DFT results

When In5PSb4 (space group I-4, No. 82) (at 3 GPa) is calculated with r2SCAN, the VRH shear modulus G is 24.96 GPa, the E_VRH is 65.93 GPa, the single-crystal elastic constant C11 is 88.90 GPa, the single-crystal elastic constant C12 is 44.09 GPa and the single-crystal elastic constant C13 is 50.58 GPa.

We ran rev-vdW-DF2 on C10H16N2O8Pd (space group P1, No. 1) (at 1.5 GPa) and found that its computed min. direct gap is 2.447 eV.

When CdZn7Te8 (space group P3m1) is calculated with HSE06, the computed band-gap energy is 1.88 eV.

We ran r2SCAN on BaSrZr2O6 (space group Imm2, No. 44) (+1% uniaxial strain along [100]) and found that its maximum first-shell O–neighbour separation r_max is 2.115 angstrom and its ⟨ε_⊥⟩ is -0.240 %.

We ran r2SCAN on Cd2ZnS2Se (space group Cmc21, No. 36) and found that its cell parameter a is 12.24 angstrom, its unit-cell edge length b is 7.128 angstrom, its c is 6.716 angstrom, its calculated density is 4.912 g/cm^3 and its average nearest-neighbor distance is 2.425 angstrom.

We ran TASK on FrCsNaSb (space group P-3m1, No. 164) and found that its electron effective mass m* is 0.27 m_e.

When AcOH (space group R-3m, No. 166) is calculated with PBEsol, the heat of formation is -2.21 eV atom⁻¹.

When Sn5GeSi4 (space group Cm) is calculated with MACE-MPA-0 (machine-learned potential) (remark: without LO-TO splitting), the highest optical phonon frequency at Γ is 302 1/cm.